DFT-r2SCAN gives α-zirconium monosilicide a DOS within ~0.2 eV of E_F of 0.249 states/eV per atom.